| formula | case | functional | remark | Fermi level position above the In$_{0.5}$Ga$_{0.5}$As VBM where the stable charge state changes between +1 and 0 [eV] |
|---|---|---|---|---|
| interstitial hydrogen close to the interface between Al$_{2}$O$_{3}$ and In$_{0.5}$Ga$_{0.5}$As(110) | 0.3 Å into the amorphous Al2O3 from interface 2, the lower (110) face of In0.5Ga0.5As against Al2O3, bonded to 1 As at charge +1, bonded to 1 As at charge -1 | HISS | one site in one model; one charge is only metastable; the same calculation in HSE06 missed its lab check | 0.86 |